BiO5RbSr2 (Immm, no. 71), point defect N(O) (6-fold site), 1/20 substitution by PBEsol -> energy of substitution 5.06 eV
cubic niobium carbide, point defect Ce(Nb), 1/16 substitution by r2SCAN -> energy of substitution 1.70 eV
rhombohedral Ba2BiO6Ta, point defect Ni(Bi), 1/4 substitution by optB88-vdW (remark: doubtful: it includes the strain energy of another functional's geometry) -> energy of substitution 1.68 eV
Cu3Ge2Sc3Si (P31m, no. 157), point defect Pt(Cu), 1/9 substitution by PET-OMAD-S (machine-learned potential) -> energy of substitution -1.29 eV
CoFe3 (C2/m, no. 12), point defect Zn(Fe) (site 2 of 3), 1/24 substitution by PBEsol -> energy of substitution 0.18 eV
Na2O4PTl (I-42m, no. 121), point defect F(O), 1/16 substitution by r2SCAN (remark: doubtful) -> energy of substitution 1.75 eV
Cd4HgSTe4 (R3m, no. 160), point defect Se(S), 1/4 substitution by optB88-vdW -> energy of substitution 0.12 eV
PdFeCl4 (I-4), Al substituting for Fe, 1 in 4 by LDA (remark: doubtful: it includes the strain energy of another functional's geometry) -> energy of substitution -2.41 eV
BaH5O3Cl (P4/nmm), Sr substituting for Ba, 1 in 4 by MACE-MPA-0+D3(BJ) (machine-learned potential) -> energy of substitution 0.18 eV
WAl3 (Pmm2), Mn substituting for W, 1 in 8 by PET-OMat-S (machine-learned potential) -> energy of substitution -0.01 eV
As3In8PSb4 (Pmm2, no. 25), point defect Sn(In) (site 8 of 8), 1/16 substitution by PBEsol (remark: doubtful) -> energy of substitution 0.58 eV
FeNb3Zr2 (R-3m, no. 166), point defect Ru(Fe), 1/4 substitution by vdW-DF-C09 (remark: doubtful: it includes the strain energy of another functional's geometry) -> energy of substitution -0.79 eV
AlC3Y3 (Pmma, no. 51), point defect B(C) (next to 1 Al), 1/12 substitution by PBEsol -> energy of substitution 1.02 eV
LaPPd5 (P4/mmm, no. 123), point defect Ba(La), 1/4 substitution by PBEsol -> energy of substitution 1.88 eV
Co2B (dicobalt boride) (I4/mcm, no. 140), point defect Ge(Co), 1/16 substitution by r2SCAN (remark: doubtful) -> energy of substitution 1.28 eV
ScSe2Y (P4/mmm, no. 123), point defect Cl(Se) (next to 2 Sc and 4 Y), 1/16 substitution by HSE06 -> energy of substitution 1.42 eV